Calculated properties

| compound | space group | functional | result |
|---|---|---|---|
| K3Mn2O8 | C2/m, no. 12 | r²SCAN+U | magnetisation μ_0M 0.058 T; spin polarization at the Fermi level 100 % |
| BaCu(SeO3)2 | Pmn2_1, no. 31 | r²SCAN+U | magnetisation μ_0M 0.074 T |
| CaTaNb2O8 | Cmmm | r²SCAN | magnetisation μ_0M 0.078 T; spin polarization at the Fermi level 100 % |
| EuCdB5O10 | P2_1/c, no. 14 | r²SCAN | magnetisation μ_0M 0.43 T |
| BaEuAsI | R3m | r²SCAN+rVV10 | magnetisation μ_0M 0.56 T; spin polarization at the Fermi level 93 % |
| Hf2Ni9Al | P4/mmm | r²SCAN | magnetisation μ_0M 0.041 T; spin polarization at the Fermi level -76 % |
| Rb2CrU2Se6 | C2/m | r²SCAN+rVV10 | magnetisation μ_0M 0.27 T |
| BaMgNiF6 | P-31c, no. 163 | r²SCAN+U | magnetisation μ_0M 0.17 T |
| Ca2PtGa | P2_1/m, no. 11 | r²SCAN | magnetisation μ_0M 0.029 T; spin polarization at the Fermi level 7 % |
| V(BF4)2 | C2/m, no. 12 | r²SCAN+U+rVV10 | magnetisation μ_0M 0.28 T |
| UPu5P6 | C2/m | r²SCAN | magnetisation μ_0M 1.14 T; spin polarization at the Fermi level 79 % |
| K2MgCrF6 | I4/mmm, no. 139 | r²SCAN+U | magnetisation μ_0M 0.34 T |
| Li3La2PuSe6 | C2/m, no. 12 | r²SCAN+rVV10 | magnetisation μ_0M 0.19 T |
| LaPtO3 | P2_1/m, no. 11 | r²SCAN | magnetisation μ_0M 0.16 T; spin polarization at the Fermi level -85 % |
| BaMgNiF7 | P2_1/c, no. 14 | r²SCAN+U | magnetisation μ_0M 0.093 T |
| Ba2Zn2Ga | C2/m, no. 12 | r²SCAN | magnetisation μ_0M 0.035 T; spin polarization at the Fermi level 14 % |